Calculated properties

PtSe2, sheet, uniaxially strained in-plane by +2.4%, normal to a shortest lattice vector, remaining dimensions unchanged by PBE → ionization potential (IP) 5.67 eV
HfSe2, sheet by HSE06 → ionization potential (IP) 6.11 eV
ScTeCl, sheet, biaxial strain ε∥ = +1% by PBEsol (remark: doubtful) → ionization potential (IP) 4.72 eV
BiSbTe3, sheet, biaxial strain ε∥ = +3.2% by HSE06@PBE → ionization potential (IP) 5.44 eV
WSeTe, sheet, -1% in-plane uniaxial strain perpendicular to the shortest lattice vector by HSE06 → ionization potential (IP) 5.12 eV
FeInO2Cl2, sheet by PBE (remark: doubtful) → ionization potential (IP) 6.91 eV
TiSnS4, sheet, +3% uniaxial strain along a shortest lattice vector, other dimensions held by PBE → ionization potential (IP) 6.52 eV
BiSbSe2Te, sheet, +0.75% biaxial strain in its plane by LDA → ionization potential (IP) 5.81 eV
ordered Sn0.5Ge0.5S, sheet by PBEsol (remark: doubtful) → ionization potential (IP) 4.44 eV
Hg2WO4, sheet by AM05 → ionization potential (IP) 6.27 eV
HfSn2S4Se2, sheet, +1.2% biaxial strain in its plane by PBE (remark: doubtful) → ionization potential (IP) 6.46 eV
InSe, sheet, -1.6% in-plane uniaxial strain perpendicular to the shortest lattice vector by PBEsol → ionization potential (IP) 6.04 eV
WTe2, sheet by MS2 → ionization potential (IP) 4.84 eV
SnSe, sheet by HSE06@PBE → ionization potential (IP) 4.14 eV
ordered Ge0.5Sn0.5O, sheet by PBEsol (remark: doubtful) → ionization potential (IP) 5.22 eV
Sb2OTe2, sheet, biaxial strain ε∥ = +1.5% by HSE06@PBE → ionization potential (IP) 5.10 eV
GeBiSbSe4, sheet by WC → ionization potential (IP) 5.56 eV
GeS, sheet by PBE → ionization potential (IP) 5.12 eV
MoTe2, sheet, -0.8% in-plane uniaxial strain perpendicular to the shortest lattice vector by r2SCAN → ionization potential (IP) 5.06 eV
GeSe, sheet, biaxial strain ε∥ = +0.75% by PW91 → ionization potential (IP) 4.71 eV
ordered Hf0.75Zr0.25S0.25Se1.75, sheet by PBE → ionization potential (IP) 5.63 eV
SnPtSe4, sheet, biaxial strain ε∥ = +1.2% by PBE → ionization potential (IP) 5.59 eV
ordered Ge0.5Sn0.5Se2, sheet by HSE06+D3(BJ) → ionization potential (IP) 6.23 eV
HfPtS2Se2, sheet by LDA (remark: doubtful) → ionization potential (IP) 5.96 eV